Within DFT (PBEsol), the P42/nmc tetragonal modification of Hf₀.₂₅Zr₀.₇₅O₂ (zero pressure, one Zr₂₄Hf₈O₆₄ SQS) (remark: the same calculation in r2SCAN+rVV10 missed its lab check) is found to have a direction-averaged clamped-strain static permittivity of 56.6, a smallest principal component of the clamped static dielectric tensor of 19.2, an intermediate principal static dielectric constant at constant strain of 74.2 and a greatest principal value of the static relative permittivity tensor at zero strain change of 76.3. polar orthorhombic (Pca21) Hf0.5Zr0.5O2 ((101) film at +2% biaxial strain, one quasi-random Hf16Zr16O64 cell) was studied in r2SCAN+rVV10, where its Hf effective coordination number equals 6.7, its average first-shell bond length of Hf equals 2.144 Å, its Zr effective coordination number equals 6.7, its average first-shell bond length of Zr equals 2.155 Å, its O effective coordination number equals 3.4 and its average first-shell bond length of O equals 2.149 Å. Within CCSD(T)//ωB97X-D3(BJ), the gas-phase dissociative ionization e⁻ + SiMe2(NEtMe) → SiMe2 + NEtMe⁺ (rearranged) + 2 e⁻ (remark: not checked against measurements) is found to have an E_th (thermochemical, 0 K) of 8.11 eV. Within r2SCAN+rVV10, a freestanding ZrO₂ membrane with (1̄01) faces and 8 cation layers, derived from the monoclinic P21/c polymorph (2 O replaced by 2 F apiece on each surface per 35 Å² cell) (remark: not checked against measurements) is found to have an average bond length in cation layer 1 from the surface (averaged over both surfaces) of 2.073 Å, an average bond length in cation layer 2 from the surface (averaged over both surfaces) of 2.158 Å, an average bond length in cation layer 3 from the surface (averaged over both surfaces) of 2.142 Å and an average bond length in cation layer 4 from the surface (averaged over both surfaces) of 2.144 Å. A vacancy of Ga in zinc-blende GaAs [F-43m] (net spin 2 μB at charge -1 and 1 μB at charge -2) was studied in HISS (remark: this method missed its lab check), where its transition level ε(2-/-) measured from the VBM equals 0.67 eV and its transition level ε(2-/-) measured down from the CBM equals 1.04 eV. Within r2SCAN meta-GGA, a Ga atom (bonded to 4 O; 3.59 Å from the defect) at an O vacancy holding two H (charge +2; as one H on metal and a hydroxyl; the missing O was bonded to 3 In; nearest metals In at 1.8 Å, In at 2.3 Å, In at 2.3 Å, In at 3.2 Å and In at 3.6 Å) in In-Ga-Zn oxide (amorphous, 10:1:1 metal atomic ratio) (remark: not checked against measurements; a learned potential made the glass; without the cell's charged background, about 0.2 eV higher per unit of positive charge; with the core hole its sign may differ) is found to have an initial-state Ga 1s binding energy relative to the average for gallium in the defect-free film of -0.12 eV and an initial-state chemical shift of the Ga 1s XPS binding energy from the same atom's defect-free value of 0.07 eV. Within r2SCAN + T-matrix and Boltzmann transport, a magnesium dopant on a beryllium site (Mg_Be) in bromellite (beryllium oxide) (1 × 10²⁰ neutral defects per cubic centimeter) (remark: this method missed its lab check) is found to have an avg. phonon-defect scattering rate (ΔM only, f = 3 THz) of 0.16 ns⁻¹, an avg. phonon-defect scattering rate (ΔM only, f = 4 THz) of 0.56 ns⁻¹, an avg. phonon-defect scattering rate (ΔM only, f = 6 THz) of 4.3 ns⁻¹, an avg. phonon-defect scattering rate (ΔM only, f = 8 THz) of 27 ns⁻¹, an avg. phonon-defect scattering rate (ΔM only, f = 12 THz) of 46 ns⁻¹ and an avg. phonon-defect scattering rate (ΔM only, f = 16 THz) of 71 ns⁻¹. The band of the wag of BH2 bonded to Si (one mode per cell) at the reacting site after the step BH3(g) → BH2* + H* (at two bonded surface atoms (bare Si and bare Si)) on otherwise hydrogen-terminated Si(110) surface (computational cell 1.3 nm² in area) was studied in DFT (PBEsol) (remark: not checked against measurements; the product may have lower forms), where its IR intensity per cell from the dynamic dipole normal to the surface equals 4.7 km/mol.